Calculations on PbTa7O9 (lead tantalum oxide) [P4/mmm, #123] with HSE06 (remark: without LO-TO splitting) yield a top zone-centre optical mode of 600 cm^-1.
With PBEsol, we obtain for ScRhSn [Pnma] (remark: without LO-TO splitting) a top zone-centre optical mode of 250 cm^-1.
Calculations on La3Y2GaO9 (lanthanum yttrium gallium oxide) [P3m1, #156] with MACE-MPA-0+D3(BJ) (machine-learned potential) (remark: without LO-TO splitting) yield a top zone-centre optical mode of 541 cm^-1.
Calculations on SrCuH4 (strontium copper hydride) [I4/mcm, #140] with SevenNet-0 (machine-learned potential) (remark: without LO-TO splitting) yield a top zone-centre optical mode of 1561 cm^-1.
Calculations on C20H10N2 [P-1] (at 3 GPa) with PET-OMAD-S+D3(BJ) (machine-learned potential) (remark: without LO-TO splitting) yield a top zone-centre optical mode of 3142 cm^-1.
Calculations on the Co-Ni-Ag compound Co4Ni3Ag [P2/m, #10] with MACE-MPA-0 (machine-learned potential) (remark: without LO-TO splitting) yield a top zone-centre optical mode of 280 cm^-1.
Calculations on ZrSiC2 [Pmm2] with rev-vdW-DF2 (remark: without LO-TO splitting) yield a top zone-centre optical mode of 1045 cm^-1.
With MACE-MPA-0 (machine-learned potential), we obtain for TaNbSe5 (tantalum niobium selenide) [Pm, #6] (remark: without LO-TO splitting) a top zone-centre optical mode of 208 cm^-1.
Calculations on Ca2SeF2 [P-3m1, #164] with SevenNet-l3i5 (machine-learned potential) (remark: without LO-TO splitting) yield a top zone-centre optical mode of 296 cm^-1.
With PBEsol, we obtain for Ge4Sn2S3Se3 [Cm, #8] (remark: without LO-TO splitting) a top zone-centre optical mode of 268 cm^-1.
Calculations on Ta2Re [I4/mmm] with PBEsol (remark: without LO-TO splitting) yield a top zone-centre optical mode of 208 cm^-1.
Calculations on Hg2PoTe [P4/mmm, #123] (+2% [110] uniaxial strain) with HSE12 (remark: without LO-TO splitting) yield a top zone-centre optical mode of 105 cm^-1.
Calculations on Ni3AuSn2Sb (nickel gold tin antimonide) [Cm, #8] with MACE-MPA-0 (machine-learned potential) (remark: without LO-TO splitting) yield a top zone-centre optical mode of 205 cm^-1.
With SevenNet-0 (machine-learned potential), we obtain for Mo3CrAl2C2 (molybdenum chromium aluminum carbide) [P3m1, #156] (remark: without LO-TO splitting) a top zone-centre optical mode of 624 cm^-1.
Calculations on the Ti-Ni compound Ti7Ni6 [R-3m, #166] with PBEsol (remark: without LO-TO splitting) yield a top zone-centre optical mode of 361 cm^-1.
With PBEsol, we obtain for the Ru-Co-Pt-Al compound Ru2CoPt4Al [P4/mmm, #123] (remark: not the ground state; without LO-TO splitting) a top zone-centre optical mode of 273 cm^-1.